First-principles data

- rhombohedral Ag3BiSe3 (R-3): r²SCAN+rVV10 mean Bader atomic volume of silver 20.2 Å³, mean Bader atomic volume of bismuth 23.0 Å³, mean Bader atomic volume of selenium 28.1 Å³
- monoclinic Sr3Co2TaO9 (C2): r²SCAN+U mean Bader atomic volume of strontium 15.7 Å³, mean Bader atomic volume of cobalt 7.2 Å³, mean Bader atomic volume of tantalum 8.7 Å³, mean Bader atomic volume of oxygen 12.4 Å³
- cubic AgCu3Cr4O12 (Im-3): r²SCAN+U mean Bader atomic volume of silver 14.0 Å³, mean Bader atomic volume of copper 8.5 Å³, mean Bader atomic volume of chromium 7.0 Å³, mean Bader atomic volume of oxygen 10.1 Å³
- rhombohedral Sc3Rh4Ga (R-3m): r2SCAN mean Bader atomic volume of scandium 9.7 Å³, mean Bader atomic volume of rhodium 20.7 Å³, mean Bader atomic volume of gallium 13.5 Å³
- orthorhombic Zr3Ru4Al (Pmmm): r2SCAN mean Bader atomic volume of zirconium 12.5 Å³, mean Bader atomic volume of ruthenium 21.3 Å³, mean Bader atomic volume of aluminum 7.9 Å³
- orthorhombic CaAuInAl (Amm2): r2SCAN mean Bader atomic volume of calcium 14.1 Å³, mean Bader atomic volume of gold 32.7 Å³, mean Bader atomic volume of indium 25.9 Å³, mean Bader atomic volume of aluminum 14.2 Å³
- monoclinic La5AlSi2O13 (Pm): r2SCAN mean Bader atomic volume of lanthanum 18.4 Å³, mean Bader atomic volume of aluminum 3.5 Å³, mean Bader atomic volume of silicon 2.8 Å³, mean Bader atomic volume of oxygen 15.2 Å³
- monoclinic Na2LiY3Se6 (C2/m): r²SCAN+rVV10 mean Bader atomic volume of sodium 9.2 Å³, mean Bader atomic volume of lithium 4.3 Å³, mean Bader atomic volume of yttrium 15.0 Å³, mean Bader atomic volume of selenium 37.6 Å³
- cubic Cs2RbVBr6 (Fm-3m): r²SCAN+U+rVV10 mean Bader atomic volume of cesium 43.2 Å³, mean Bader atomic volume of rubidium 25.3 Å³, mean Bader atomic volume of vanadium 10.1 Å³, mean Bader atomic volume of bromine 41.1 Å³
- monoclinic Ag2PbCl4 (C2/m): r²SCAN+rVV10 mean Bader atomic volume of silver 21.2 Å³, mean Bader atomic volume of lead 24.3 Å³, mean Bader atomic volume of chlorine 29.5 Å³
- triclinic C15H19AgBrN3O (P-1): r²SCAN+rVV10 mean Bader atomic volume of silver 25.7 Å³, mean Bader atomic volume of carbon 9.6 Å³, mean Bader atomic volume of oxygen 17.0 Å³, mean Bader atomic volume of nitrogen 11.9 Å³, mean Bader atomic volume of hydrogen 6.4 Å³, mean Bader atomic volume of bromine 36.9 Å³
- orthorhombic V15Mn (Cmmm): r2SCAN mean Bader atomic volume of vanadium 13.0 Å³, mean Bader atomic volume of manganese 15.8 Å³